Calculated properties

Y4AlCl5 (C2/m)
functional: PET-MAD-S 1.6 (machine-learned potential)
softest optical mode frequency at q = 0 (negative if unstable): 49.10 1/cm

tetragonal Ba1 Fe1 Mo1 P2 (I-4m2)
functional: PBEsol
softest optical mode frequency at q = 0 (negative if unstable): 88.61 1/cm

tetragonal Co2 Mo1 Ni1 (I-4m2)
functional: PET-OMat-S (machine-learned potential)
softest optical mode frequency at q = 0 (negative if unstable): 172.7 1/cm

cubic Ca1 Si1 Sr1 (F-43m)
functional: PBEsol
softest optical mode frequency at q = 0 (negative if unstable): 155.8 1/cm

Co5Cu2 (Immm)
functional: PBEsol
softest optical mode frequency at q = 0 (negative if unstable): 82.31 1/cm

orthorhombic C1 Si6 Sn3 (Imm2)
functional: PET-MAD-S 1.6 (machine-learned potential)
softest optical mode frequency at q = 0 (negative if unstable): 60.24 1/cm

tetragonal Au1 Ir1 Ti4 (P4/mmm)
functional: PET-MAD-S 1.6 (machine-learned potential)
softest optical mode frequency at q = 0 (negative if unstable): 63.28 1/cm

rhombohedral Mg2 Pb2 S5 Sn1 (R3m)
functional: PBEsol
softest optical mode frequency at q = 0 (negative if unstable): 37.85 1/cm

CuGeO3 (C2/m)
functional: MACE-MPA-0+D3(BJ) (machine-learned potential)
remark: not the ground state
softest optical mode frequency at q = 0 (negative if unstable): 89.21 1/cm

orthorhombic Au1 Ca6 Zn5 (Cmmm)
functional: PET-OMat-S (machine-learned potential)
softest optical mode frequency at q = 0 (negative if unstable): 43.58 1/cm

trigonal O6 Po1 Pt1 Sr1 (P312)
functional: PET-MAD-S 1.6 (machine-learned potential)
softest optical mode frequency at q = 0 (negative if unstable): 101.3 1/cm

triclinic Bi2 Hg1 Sn2 (P-1)
functional: PBEsol
softest optical mode frequency at q = 0 (negative if unstable): 57.22 1/cm

tetragonal ordered Ga0.5Al0.5Bi (I-42d)
functional: PET-OMat-S (machine-learned potential)
softest optical mode frequency at q = 0 (negative if unstable): 33.08 1/cm

tetragonal La1 Ni1 Rh1 Si2 (I-4m2)
functional: MACE-MPA-0 (machine-learned potential)
softest optical mode frequency at q = 0 (negative if unstable): 102.1 1/cm

monoclinic Al2 N1 P1 (Cm)
functional: PBEsol
softest optical mode frequency at q = 0 (negative if unstable): 116.0 1/cm

rhombohedral Ba1 Mg1 Pd1 Sr1 (R3m)
functional: AM05
softest optical mode frequency at q = 0 (negative if unstable): 55.44 1/cm

monoclinic Al5 Co1 Cu4 (C2/m)
functional: PBEsol
softest optical mode frequency at q = 0 (negative if unstable): 96.38 1/cm

hexagonal Ga4 Mg1 Sr1 (P6/mmm)
functional: SevenNet-0 (machine-learned potential)
softest optical mode frequency at q = 0 (negative if unstable): 45.06 1/cm

monoclinic C1 Cr2 Sc2 Si2 (C2/m)
functional: r2SCAN
softest optical mode frequency at q = 0 (negative if unstable): 193.2 1/cm

tetragonal Hf2 O6 Ti1 (P42/mnm)
functional: MACE-MPA-0 (machine-learned potential)
softest optical mode frequency at q = 0 (negative if unstable): 56.91 1/cm

hexagonal Mo1 Pt5 (P-62m)
functional: PET-OMat-S (machine-learned potential)
softest optical mode frequency at q = 0 (negative if unstable): 63.13 1/cm

tetragonal Al2 Au1 La1 Pt1 (P4/nmm)
functional: PBEsol
softest optical mode frequency at q = 0 (negative if unstable): 53.28 1/cm

tetragonal Ga1 Ni3 Pt4 (I4/mmm)
functional: PBEsol
softest optical mode frequency at q = 0 (negative if unstable): 78.77 1/cm

La3PdSn3Ge2 (P-62m)
functional: PET-MAD-S 1.6 (machine-learned potential)
softest optical mode frequency at q = 0 (negative if unstable): 50.14 1/cm

tetragonal Ag1 Zn1 Zr4 (P4/mmm)
functional: PBEsol
softest optical mode frequency at q = 0 (negative if unstable): 84.28 1/cm

YNi2Ga (R-3m)
functional: MACE-MPA-0 (machine-learned potential)
softest optical mode frequency at q = 0 (negative if unstable): 91.63 1/cm

tetragonal Co2 Ni4 Zr1 (I4/mmm)
functional: PET-OMat-S (machine-learned potential)
softest optical mode frequency at q = 0 (negative if unstable): 126.0 1/cm

tetragonal Mo2 Ti1 (I4/mmm)
functional: PBEsol
softest optical mode frequency at q = 0 (negative if unstable): 225.1 1/cm

monoclinic Nb2 S4 Se2 W1 (Cm)
functional: rVV10
softest optical mode frequency at q = 0 (negative if unstable): 119.2 1/cm

cubic Pd3 V1 (Pm-3m)
functional: MEAM (force field)
softest optical mode frequency at q = 0 (negative if unstable): 143.4 1/cm

tetragonal Br6 Tl2 W1 (I4/m)
functional: PBEsol
softest optical mode frequency at q = 0 (negative if unstable): 20.94 1/cm

rhombohedral Ru1 Ti4 (R-3m)
functional: PET-OMat-S (machine-learned potential)
softest optical mode frequency at q = 0 (negative if unstable): 158.7 1/cm